HSE06 on r2SCAN geometries gives a Zn atom (bonded to 4 O; 2.52 Å from the defect) (the higher in coupling of 2 such) at interstitial H (charge -1; as a hydroxyl; nearest metals Zn at 2.5 Å, Zn at 2.5 Å, In at 2.5 Å, Zn at 2.6 Å and Zn at 2.8 Å) in a-InZnO (In:Zn = 1:2) (remark: such values missed their lab check; a learned potential made the glass; metals trap two of the electrons, and in HSE06 such forms are almost never as stable as charge +1; the sign means little, as η is near 1) a nuclear quadrupole coupling constant C_Q of ⁶⁷Zn of 13.6 MHz.
r2SCAN+rVV10 gives the reaction N-H* + Mo(MeCp)(CO)2(NO) → N-Mo(CO)2(NO)* + MeCpH (Mo(MeCp)(CO)2(NO) = dicarbonyl(methylcyclopentadienyl)(nitrosyl)molybdenum) at a full inhibitor layer of acetic acid (bound by AcOH + NH2* → C2H3O2* + NH3; 4.3 per nm²), less one molecule per cell, on a-Si3N4 with 4.3 NH2/nm² and 4.3 NH/nm² (supercell area of 1.16 nm²) (remark: not checked against measurements; its edge-sharing tetrahedra may be unusually reactive; one patch of a glass that a learned potential made; the slab has a lower form) a ΔE‡ relative to the separated reactants of 1.44 eV, an activation energy E_a referenced to the adsorbed state of 2.31 eV, an increase in TS energy caused by the inhibitor, relative to the uninhibited surface, each at its best site of 0.82 eV, a reaction energy from the separated reactants to the adsorbed products of 1.03 eV and an overall energy change of reaction from isolated reactants to isolated products of 1.00 eV.
optB88-vdW//rev-vdW-DF2 gives the (111) surface of TiSi2 (Fddd) (outer planes as cut: Ti/Si/Si/Si at depths of 0.0/0.3/1.3/1.5 Å, axes: 4.8 × 8.3 × 8.5 Å) (remark: not checked against measurements; in this method the crystal is unstable against its neighbouring phases) a surface energy of 2.21 J m-2.
RPBE on r2SCAN+rVV10 geometries gives single copper atom on free-standing graphene with a triple vacancy (remark: the same calculation in r2SCAN+rVV10 missed its lab check) a depth of the deepest binding site below the free-atom energy (positive if bound) of 4.04 eV and an energy of the lowest-energy site referenced to the adatom on the pristine sheet of -4.15 eV.
PBEsol ΔSCF on r2SCAN geometries gives interstitial H next to interstitial O in monoclinic HfO2 (P21/c) (charge -1, atom: O with 3 Hf at 2.08 to 2.11 Å and 3 O at 2.29 to 2.61 Å, 2.3 Å from the defect) (remark: such values missed their lab check) an O 1s BE shift referenced to the same crystallographic site in the pristine host of -0.69 eV and an O 1s core-level shift with respect to the site-averaged pristine bulk value of -0.93 eV.
HSE06 ΔSCF on r2SCAN geometries gives an O atom (neighbours Ga at 1.87 Å (which has 4 O), Zn at 2.00 Å (5 O), In at 2.12 Å (5 O)) in a-In–Ga–Zn–O with cation ratio In:Ga:Zn = 1:3:2 (non-defective cell, melt-quench realization 1) (remark: not checked against measurements; a learned potential made the glass) an O 1s BE shift vs. mean O BE of the defect-free film of -0.10 eV.
r2SCAN meta-GGA predicts that the recoil ejection of CH from the surface of 4H-SiC(000-1), with one H on each top C atom (kick along the outward normal to the group CH as a whole, which has 3 C-Si bonds to the surface and whose C lies 1.10 Å below the highest atom, 0.98 nm² cell at 0 K) (remark: Bader's method divides the host's own bonds unreliably) has an atoms-in-molecules (AIM) charge on the kicked C before the impulse of -2.09 e and an average QTAIM charge of the Si atoms directly bonded to it before the impulse of 2.74 e.
PBE0-D4//rev-vdW-DF2 gives solid Mo(C2HF2N)(CO)5 (C2HF2N has SMILES [C-]#[N+]C(F)F) (molecular crystal, space group P-1, Z = 2 in the primitive cell, hypothetical structure based on the Cr analogue) (remark: the same calculation in rev-vdW-DF2 missed its lab check on differences between like compounds; melting and decomposition are ignored; this method overstates metal-organics' vapor pressures, on average over tenfold; a very soft mode may overstate the entropy and pressure) a common logarithm of the equilibrium vapor pressure in Pa at -75 °C of -2.1, a common logarithm of the equilibrium vapor pressure in Pa at -25 °C of 2.2, a common logarithm of the equilibrium vapor pressure in Pa at 25 °C of 5.1 and a temperature at which the vapour pressure of the solid reaches 1 Torr of 247 K.
transition-state theory on r2SCAN+rVV10 gives the etch step *ZrF4 + *O + HF(g) + HF(g) → *ZrF4-F + *O-H + HF(g) (HF splitting its H-F bond over ZrF4 and O, with a second HF as the proton's relay) on fluorinated monoclinic ZrO2(-111), with 18.0 F per nm² (at a site with one Zr that starts bonded to O at 1.97, O at 1.99, O at 2.24, F at 2.02, F at 2.07, F at 2.16 and F at 2.36 Å, 1.33 nm² cell) (remark: not checked against measurements; the products lie above the transition state; the surface is metastable, as it has a lower form) a log10 of the forward rate constant (s⁻¹) at 25 °C, starting from the adsorbed reactant of -6.4, a log10 of the forward rate constant (s⁻¹) at 250 °C, starting from the adsorbed reactant of 1.6 and a log10 of the forward rate constant (s⁻¹) at 600 °C, starting from the adsorbed reactant of 5.8.
ωB97X-D3(BJ) gives gaseous SiMe2(NMe2) (name: (dimethylamido)dimethylsilicon) a central atom–ligand distance d(Si–C) of 1.884 Å, an interatomic distance d(Si-N) of 1.736 Å, a C–Si–C angle of 109 degrees and an angle between the Si–C and Si–N bonds of 109 degrees.
DFT (PBEsol) gives In on Mo's site in Mo (Im-3m) (remark: this method missed its lab check) a change in defect formation energy at -1.5% volumetric strain under hydrostatic deformation of 96 meV, a change in defect formation energy at +1.5% volumetric strain under hydrostatic deformation of -98 meV, a strain-induced change in formation energy, (110) biaxial strain of -2% of 145 meV, a strain-induced change in formation energy, (110) biaxial strain of +2% of -139 meV, a change in defect formation energy at -1% strain under uniaxial stress along [100] of 27 meV and a change in defect formation energy at +1% strain under uniaxial stress along [100] of -36 meV.
RPBE//r2SCAN+rVV10 predicts that the reaction O-H* + SiMe3(NHSiMe3) → O-SiMe3* + SiMe3(NH2) (first ligand exchange) on α-cristobalite SiO2(101) with 4.9 single silanols per nm² (1.63 nm² cell) (remark: not checked against measurements) has an adsorption energy before reaction (negative if bound) of 0.26 eV, a reaction energy after desorption of the gaseous product, relative to the separated reactants of -0.55 eV, a best-site reaction energy including product desorption, from separated reactants to separated products (best of the sites found) of -0.52 eV, an E(adsorbed products) − E(separated reactants), before desorption of -0.12 eV and an energy of desorption of the gaseous product of -0.43 eV.